Calculated properties

r2SCAN+rVV10 predicts that a top Al atom (originally bonded to 6 F) carrying 3 CH3COO (the surface has 3 F fewer) on α-AlF3(01-12) at its sixfold site (1.92 nm² cell) (remark: a state may be metastable) has a Bader charge q of the aluminum atom of 2.64 e, a total ligand charge by Bader partitioning of -2.52 e, an outward displacement of the Al atom of -0.01 Å, a minimum Al-surface bond length of 1.79 Å and a Nb(Al–surface), remaining of 3.